Formula & Symmetry & System & Theory & Result \\
\hline
GeSc2Se2Te2 & - & two-dimensional crystal, strained -0.5% along both in-plane axes & GGA-PBEsol & density of states within about 0.2 eV of the Fermi energy 0.291 states/eV per atom \\
tetragonal PbCuPF & P4/mmm, tetragonal & - & LDA (VWN) & density of states within about 0.2 eV of the Fermi energy 0.232 states/eV per atom; avg. Fermi velocity vF 9.492 10⁵ m/s \\
monoclinic WMoP2As2 & Cm, monoclinic & +1% [001] uniaxial strain & AM05 & density of states within about 0.2 eV of the Fermi energy 0.186 states/eV per atom \\
tetragonal MnFePt6 & P4/mmm, tetragonal & - & SCAN & density of states within about 0.2 eV of the Fermi energy 0.580 states/eV per atom; electron spin polarization in an energy window around EF 7.99 %; largest atomic spin magnetic moment 4.059 Bohr magnetons \\
orthorhombic MnFeNi2 & Pmmm, orthorhombic & - & GGA-PBE & density of states within about 0.2 eV of the Fermi energy 0.857 states/eV per atom; electron spin polarization in an energy window around EF -49.51 %; largest atomic spin magnetic moment 3.346 Bohr magnetons \\
orthorhombic Ni3AgAl4 & Cmmm, orthorhombic & - & GGA-PBEsol & density of states within about 0.2 eV of the Fermi energy 0.322 states/eV per atom \\
hexagonal TiCoGe & P-62m, hexagonal & - & GGA-PBEsol & density of states within about 0.2 eV of the Fermi energy 0.812 states/eV per atom; electron spin polarization in an energy window around EF 6.23 %; largest atomic spin magnetic moment 0.129 Bohr magnetons \\
Pb2TaSnO6 & P4/mmm & - & GGA-PBE & density of states within about 0.2 eV of the Fermi energy 0.289 states/eV per atom \\
cubic Fe3GaN & Pm-3m, cubic & - & WC & density of states within about 0.2 eV of the Fermi energy 1.138 states/eV per atom; electron spin polarization in an energy window around EF -12.03 %; largest atomic spin magnetic moment 1.431 Bohr magnetons \\
monoclinic AuCu3Sn4 & P2/m, monoclinic & (001) biaxial strain, ε∥ = +1.5%, ε⊥ = 0 & GGA-PBEsol & density of states within about 0.2 eV of the Fermi energy 0.336 states/eV per atom; mean in-plane stress (negative in compression) 2.799 GPa \\
monoclinic V2TaCrC4 & C2/m, monoclinic & cell parameters taken from V2TaMoC4 & r²SCAN & density of states within about 0.2 eV of the Fermi energy 0.325 states/eV per atom; electron spin polarization in an energy window around EF -41.76 %; largest atomic spin magnetic moment 2.014 Bohr magnetons \\
orthorhombic ZrSn2 & Fddd, orthorhombic & - & GGA-PBEsol & density of states within about 0.2 eV of the Fermi energy 0.360 states/eV per atom \\